{"formula": "wurtzite GaN", "sg": "P63mc", "case": "Fe on Ga's site next to Mg on Ga's site, charge -1, Cs symmetry", "xc": "PBEsol at r2SCAN's lattice", "average distance between the defect Mg atom and 4 neighboring N atoms [Å]": 2.042}